Computed values

* 4H-CSi in No. 186, Fe_Si, 4H polytype, charge +1, spin 3/2, on the hexagonal site of Si, about C3v symmetry, nucleus: Fe with 4 C at 1.94 to 1.95 Å, part of the defect and with the most spin: r²SCAN on HSE06 geometries (remark: transition-metal guests' couplings missed their lab check; the ground state is unsure; the orbital term is left out, and may be large) isotropic ⁵⁷Fe hyperfine coupling a -4.13 MHz, axial ⁵⁷Fe hyperfine coupling b (A∥ = a + 2b) 3.46 MHz